DFT results

Calculations on indium at the [1-10] tilt Σ11 (113) symmetric coincidence-site-lattice grain boundary in FCC Cu (area per solute atom of 0.85 nm²) with r2SCAN (remark: not checked against measurements) yield a free-surface segregation energy from a substitutional site in bulk Cu (negative if bound) (solute at its most stable site on either fracture surface) of -1.31 eV.